Computed values

CsKMnF2Cl4 (space group I-4m2) was studied in HSE06 hybrid DFT (remark: doubtful: the cell and its end members may not have kept one structure), where its Cs2MnF2Cl4–K2MnF2Cl4 mixing energy (I4/mmm endmembers as reference) equals 11.02 meV atom⁻¹.